DFT results

Formula, Symmetry, Method, Remark, ΔE_N (RPBE) [eV]
CaMg4Sn2, #166, RPBE, −0.10 eV on another face, -0.81
La3Sn (100), #221, RPBE, -, -2.83